{"compound": "SrLu₂S₄ (strontium lutetium sulfide)", "space_group": "Pnma, no. 62", "method": "r²SCAN+rVV10", "magnetic moment [μ_B/atom]": 0.0}
{"compound": "Tl₂Cu₂ZrTe₄ (thallium copper zirconium telluride)", "space_group": "C2/m, no. 12", "method": "r²SCANh", "magnetic moment [μ_B/atom]": 0.0}
{"compound": "Mg₃Te₂Se", "space_group": "R3̄m, no. 166", "method": "r²SCAN+rVV10", "magnetic moment [μ_B/atom]": 0.0}
{"compound": "PbSnO₄ (lead tin oxide)", "space_group": "P2₁2₁2, no. 18", "method": "r²SCAN+rVV10", "magnetic moment [μ_B/atom]": 0.0}
{"compound": "Li₂ZnGeS₄", "space_group": "I4̄, no. 82", "method": "DFT-HSE06", "magnetic moment [μ_B/atom]": 0.0}
{"compound": "WZnAl2", "space_group": "I4/mmm", "method": "DFT-r2SCAN", "magnetic moment [μ_B/atom]": 0.0}
{"compound": "nickel(II) tellurite (NiTeO₃)", "space_group": "Pnma, no. 62", "method": "r²SCAN+U", "magnetic moment [μ_B/atom]": 0.0}
{"compound": "scheelite-type scandium orthovanadate", "space_group": "I4₁/a, no. 88", "method": "DFT-r2SCAN", "magnetic moment [μ_B/atom]": 0.0}
{"compound": "AgBe₂GaTe₄ (silver beryllium gallium telluride)", "space_group": "I4̄2m, no. 121", "method": "HSE06+D3", "magnetic moment [μ_B/atom]": 0.0}
{"compound": "ZrPd₃In₂ intermetallic", "space_group": "P3̄m1, no. 164", "method": "DFT-r2SCAN", "magnetic moment [μ_B/atom]": 0.0}
{"compound": "γ-calcium orthosilicate", "space_group": "Pnma, no. 62", "method": "r²SCAN+rVV10", "magnetic moment [μ_B/atom]": 0.0}
{"compound": "LaMn₂Ni₃ intermetallic", "space_group": "P6/mmm, no. 191", "method": "DFT-r2SCAN", "magnetic moment [μ_B/atom]": 1.4}
{"compound": "CdGeO3", "space_group": "C2/c", "method": "DFT-r2SCAN", "magnetic moment [μ_B/atom]": 0.0}
{"compound": "Nb₄GaC₃ (niobium gallium carbide)", "space_group": "P6₃/mmc, no. 194", "method": "DFT-r2SCAN", "magnetic moment [μ_B/atom]": 0.0}
{"compound": "BaZrO3", "space_group": "I4/mcm", "method": "DFT-r2SCAN", "magnetic moment [μ_B/atom]": 0.0}
{"compound": "chalcopyrite BeSnAs₂", "space_group": "I4̄2d, no. 122", "method": "HSEsol", "magnetic moment [μ_B/atom]": 0.0}
{"compound": "Sc₂MgHf intermetallic", "space_group": "P4/mmm, no. 123", "method": "DFT-r2SCAN", "magnetic moment [μ_B/atom]": 0.0}
{"compound": "ditantalum carbide (Ta₂C)", "space_group": "P3̄1m, no. 162", "method": "DFT-r2SCAN", "magnetic moment [μ_B/atom]": 0.0}
{"compound": "CsDyS₂ (cesium dysprosium sulfide)", "space_group": "P6₃/mmc, no. 194", "method": "r²SCAN+rVV10", "remark": "4f moments left out", "magnetic moment [μ_B/atom]": 0.0}
{"compound": "AgZnInSe₃ (silver zinc indium selenide)", "space_group": "Cm, no. 8", "method": "r²SCAN+rVV10", "magnetic moment [μ_B/atom]": 0.0}
{"compound": "rock salt barium monotelluride", "method": "r²SCANh", "magnetic moment [μ_B/atom]": 0.0}
{"compound": "disilver selenide (Ag₂Se)", "space_group": "Pnma, no. 62", "method": "r²SCAN+rVV10", "magnetic moment [μ_B/atom]": 0.0}
{"compound": "CaLaAlO₄ (calcium lanthanum aluminum oxide)", "space_group": "Cmcm, no. 63", "method": "DFT-r2SCAN", "magnetic moment [μ_B/atom]": 0.0}
{"compound": "RuAs2O6", "space_group": "P42/mnm", "method": "DFT-r2SCAN", "remark": "the magnetic order is undecided", "magnetic moment [μ_B/atom]": 0.0}
{"compound": "Th3Pd2Al7", "space_group": "R-3m", "method": "DFT-r2SCAN", "magnetic moment [μ_B/atom]": 0.0}
{"compound": "Sr₃Mg₆In₅ intermetallic", "space_group": "Immm, no. 71", "method": "DFT-r2SCAN", "magnetic moment [μ_B/atom]": 0.0}
{"compound": "sodium aurate (NaAuO₂)", "space_group": "Cmcm, no. 63", "method": "DFT-r2SCAN", "magnetic moment [μ_B/atom]": 0.0}
{"compound": "MnFeB (manganese iron boride)", "space_group": "C2/m, no. 12", "method": "DFT-r2SCAN", "magnetic moment [μ_B/atom]": 0.0}
{"compound": "antiperovskite Mn3NiN", "space_group": "Pm-3m", "method": "DFT-r2SCAN", "magnetic moment [μ_B/atom]": 0.0}
{"compound": "ZrSe₅ (zirconium selenide)", "space_group": "Cmcm, no. 63", "method": "vdW-DF3-opt2", "magnetic moment [μ_B/atom]": 0.0}
{"compound": "MgSnAsP", "space_group": "Cc, no. 9", "method": "r²SCAN+rVV10", "magnetic moment [μ_B/atom]": 0.0}
{"compound": "YCu₃Ru₄O₁₂ (yttrium copper ruthenium oxide)", "space_group": "Im3̄, no. 204", "method": "DFT-r2SCAN", "magnetic moment [μ_B/atom]": 0.2}